Task: estimate the DSH result for Y₂Se₃ (yttrium sesquiselenide) (Fddd, No. 70).
Answer: theoretical band-gap energy 2.67 eV

Q: What does DD-RSH-CAM give for LaAgMo₂O₈ (silver lanthanum molybdate) (I4̄, No. 82) (biaxial ε_∥ = -1.5%, (001) plane)?
A: The theoretical band-gap energy is 5.37 eV.

Q: What does PBEsol give for beta-aluminium titanate (Cmcm, No. 63) (under uniaxial strain of +1.2% in the [010] direction)?
A: The theoretical band-gap energy is 3.04 eV.

Q: What does HSE06 give for BaCd2O3 (Immm)?
A: The theoretical band-gap energy is 1.86 eV.

Task: estimate the HSE06 result for Al4 As3 P1 (R3m, No. 160) (biaxial ε_∥ = +1%, (0001) plane).
Answer: theoretical band-gap energy 2.09 eV

Task: estimate the HSE06 result for C1 Ca2 O4 (Pnma, No. 62).
Answer: theoretical band-gap energy 5.51 eV

Q: What does PBEsol give for Nb4Ta4SiGe3 (Amm2)?
A: The theoretical band-gap energy is 0.00 eV.

Task: estimate the CAM-B3LYP result for Al2 Bi1 La1 O6 (I4mm, No. 107).
Answer: theoretical band-gap energy 7.20 eV

Q: What does HSE06 give for Hf3 Si4 V1 (Pmmm, No. 47)?
A: The theoretical band-gap energy is 0.00 eV.

Task: estimate the HSE06 result for Nb1 Ta1 (Cmme, No. 67).
Answer: theoretical band-gap energy 0.00 eV

Task: estimate the HSE06 result for Rb1 Te2 Y1 (P3̄m1, No. 164).
Answer: theoretical band-gap energy 2.13 eV

Q: What does LDA give for Al5 As3 P2 (C2, No. 5)?
A: The theoretical band-gap energy is 1.36 eV.

Measurements on unstrained AuSn (B8_1, P63/mmc) find a band gap of 0 eV (a metal, no gap).
Task: estimate the PBEsol result for NiAs-type AuSn (under uniaxial strain of -1% in the [0001] direction).
Answer: theoretical band-gap energy 0.00 eV

Q: What does HSEsol give for S3 Te1 Zr2 (Pm, No. 6)?
A: The theoretical band-gap energy is 0.32 eV.

Task: estimate the HISS+SOC result for Ru3AgCu2 (P4/mmm).
Answer: theoretical band-gap energy 0.00 eV

Q: What does HSE06 give for Si2 Ti2 V1 (P4/mbm, No. 127) (ε = +1% along [110], all other strain components zero)?
A: The theoretical band-gap energy is 0.00 eV.